ScYN2 [P3m1] by LDA (VWN) → effective mass of electrons 0.69 mₑ
rhombohedral Na2TaNbO6 [R3, no. 146] by PBEsol → effective mass of electrons 0.71 mₑ
rhombohedral GaScAl2O6 [R3, no. 146], -1.5% biaxial strain in the (0001) plane by AM05 → effective mass of electrons 0.47 mₑ
YScAlInN4 [Cm] by PBE → effective mass of electrons 0.43 mₑ
orthorhombic Pb2STe [Pmm2, no. 25], +3% biaxial strain in the (100) plane by PBEsol (remark: doubtful: the gap is so narrow that the bands may be inverted) → effective mass of electrons 0.21 mₑ
tetragonal Pb2ZrTiO6 [P4/mmm, no. 123], on the lattice of Ba2ZrTiO6 by PBE (remark: doubtful) → effective mass of electrons 0.28 mₑ
Pb2HfSnO6 [Pmm2] by PBE → effective mass of electrons 0.43 mₑ
monoclinic ZrSi2O6 [C2, no. 5], +2% uniaxial strain along [100], other dimensions held by PBE → effective mass of electrons 0.73 mₑ
trigonal InGaN2 [P3m1, no. 156] by r2SCAN → effective mass of electrons 0.08 mₑ
tetragonal PbSnMgS3 [I4mm, no. 107] by PBE → effective mass of electrons 0.28 mₑ
tetragonal SnGeSi14 [P-42m, no. 111] by PBE → effective mass of electrons 0.27 mₑ
M'-YTaO4 by PBEsol → effective mass of electrons 1.68 mₑ
tetragonal MgZrO3 [I4/mcm, no. 140] by PBEsol → effective mass of electrons 0.32 mₑ
AlB3N2As2 [Cm] by r2SCAN → effective mass of electrons 0.52 mₑ
cubic Cs2LiIrC6N6 [Fm-3m, no. 225], +2.4% biaxial strain in the (001) plane by LDA → effective mass of electrons 1.54 mₑ
monoclinic AgMnAsS3 [Cc, no. 9], on the lattice of AgHgAsS3 by PBE (remark: doubtful) → effective mass of electrons 1.90 mₑ